DFT results

CsMnNaSe$_3$ (P2$_1$/m)
functional: HSE06
computed band gap in one spin channel: 2.78 eV

Y2IrZn (Fm-3m)
functional: r2SCAN
plasma energy ħω_p: 5.09 eV
root-mean-square Fermi velocity: 6.39 ×10⁵ m/s
bulk resistivity × electron mean free path: 12.3 ×10⁻¹⁶ Ω m²

C$_{12}$H$_8$N$_6$O$_2$S$_2$ (P$\bar{1}$)
functional: r2SCAN+rVV10
electron density-of-states effective mass: 8.6 m_0
N$_C$ (300 K): 6.3e+20 cm^-3
ΔE to next CB: 0.13 eV
effective hole mass: 20 m_0
m*$_{DOS}$,h: 13 m_0
N$_v$ at 300 K: 1.1e+21 cm^-3

LiTlPaS3 (Cmcm)
functional: HSE06
computed band gap: 2.31 eV

Ce$_2$Ir$_4$Si$_3$Ta (P$\bar{4}$m2)
functional: r2SCAN
Ce-5d N(E$_F$) per eV per Ce atom: 0.70
Ce-4f N(E$_F$) per eV per Ce atom: 1.58
Ta-5d N(E$_F$) per eV per Ta atom: 1.44
Ir-5d N(E$_F$) per eV per Ir atom: 0.28
Si-3p N(E$_F$) per eV per Si atom: 0.25

PtSn$_2$Sr (Cmcm)
functional: r2SCAN
plasma energy ħω_p: 4.36 eV
root-mean-square Fermi velocity: 6.96 ×10⁵ m/s
bulk resistivity × electron mean free path: 18.9 ×10⁻¹⁶ Ω m²
plasma frequency along the direction where it is lowest: 3.35 eV
largest intraband plasma frequency: 5.03 eV
ρ$_{0λ}$ along the best axis: 14.2 ×10⁻¹⁶ Ω m²

HgPb$_4$Se$_5$ (I4/mmm)
functional: r2SCAN+rVV10
DOS at the Fermi level: 0.035 per eV per atom

CeClO$_4$P (C2/m)
functional: r2SCAN + SOC
spin-splitting energy ΔE (VB): 0.00 meV
valence-band spin-splitting coefficient α: 0.00 eV Å
spin splitting Δ$_{CB}$: 0.00 meV
conduction-band spin-splitting constant α: 0.00 eV Å